## La4Zn5P in Cmcm
DFT (r2SCAN) results
volumetric mass density: 5.93 g/cm³
energy relative to the most stable decomposition products: 49 meV/atom
cohesive energy: 3.27 eV per atom
electronic DOS g(EF): 0.92 per eV per atom

## Ge3Se4 in C2/m
r2SCAN+rVV10 results
formation energy per atom: -0.2 eV per atom

## Bi2CuInO6 in P21/c
r2SCAN+rVV10 results
atomic volume: 13 Å^3/atom

## LiScGeS4 in Cmcm
G0W0 from r2SCAN, before the exciton results
calculated G0W0 band gap without excitonic effects: 1.31 eV

## Co3Pd5 in P4/mmm
PBEsol+DMFT at 600 K with a fixed double counting, paramagnetic results
paramagnetic DMFT band gap: 0.0 eV
m*/m_band (DMFT): 3.60
electronic specific heat coefficient γ per formula unit from dynamical mean-field theory: 269.7 mJ/(mol K²)
largest unscreened (instantaneous) local moment along one axis within DMFT: 1.94 μ_B
maximum persistent local magnetic moment along one axis in the paramagnetic state (DMFT): 1.70 μ_B

## K5Co7O12 in P1
r2SCAN+U results
highest magnetic moment on any atom: 2.76 μ_B
saturation magnetic polarisation Js: 0.07 T
energy of the lowest non-ferromagnetic order relative to the ferromagnetic state: -203.9 meV per magnetic atom

## Zn2FeScO5 in P63/mmc
r2SCAN+U results
formation energy per atom: -2.3 eV per atom

## Cr2WO6 in Pbcn
r2SCAN+U results
highest magnetic moment on any atom: 2.30 μ_B
saturation magnetic polarisation Js: 0.00 T
energy of the lowest non-ferromagnetic order relative to the ferromagnetic state: -7 meV per magnetic atom
experiment: Cr2WO6 (tetragonal, P42/mnm): ordered moment = 2.1 μB (for Cr, neutron diffraction)

## cristobalite-type boron phosphate in I-4, (100) slab
DFT (r2SCAN) results
specific surface energy: 0.8 J/m2

## Ir2VO7 in P-1
r2SCAN+rVV10 results
atomic volume: 10 Å^3/atom

## GeN in P63/mmc
DFT (r2SCAN) results
net spin moment: 0.0 Bohr magnetons per atom

## CsK2LiGe2Si2 in Pnma
hybrid DFT (HSE06) results
calculated smallest direct gap: 2.01 eV
calculated band gap in the presence of spin-orbit coupling: 1.91 eV

## K8Os3Nb5O24 in Pm-3m
DFT (r2SCAN) results
remark: the magnetic order is undecided
net spin moment: 0.1 Bohr magnetons per atom

## Sb3S4 in P-3m1
r2SCAN+rVV10 results
calculated energy gap: 0.0 eV

## K2SrSi4 in P213
hybrid DFT (HSE06) results
calculated smallest direct gap: 2.34 eV
calculated band gap in the presence of spin-orbit coupling: 2.23 eV

## TiSbCO5 in C2/m
r2SCAN+U+rVV10 results
atomic volume: 14 Å^3/atom

## NaMg4 in Pbcm
DFT (r2SCAN) results
formation energy per atom: 0.0 eV per atom

## V5O12 in P21/c
r2SCAN+U results
remark: the magnetic order is undecided
net spin moment: 0.1 Bohr magnetons per atom

## Lu2VMnC3 in Cm, element: C
DFT (r2SCAN) results
avg. screening shift (C 1s): -1.39 eV

## Zn2In2NbN5 in P21
DFT (r2SCAN) results
volumetric mass density: 6.34 g/cm³
energy relative to the most stable decomposition products: 12 meV/atom
cohesive energy: 4.21 eV per atom

## Ba2SiSb6 in P21/m
DFT (r2SCAN) results
net spin moment: 0.0 Bohr magnetons per atom

## MgBe2H6 in C2/c
r2SCANh results
average H2 desorption energy for complete release: 0.47 eV per molecule
theoretical gravimetric H2 release capacity: 12.50 %

## ScNb2Pd in P4/mmm
DFT (r2SCAN) results
formation energy per atom: -0.2 eV per atom

## La3ZrN4 in C2/m
DFT (r2SCAN) results
formation energy per atom: -1.6 eV per atom